DFT results

According to r²SCAN, MgHfCuZn in No. 216 has an electron-phonon interaction constant lambda of 0.320 and an electron mean free path at 300 K of 9.136 nm.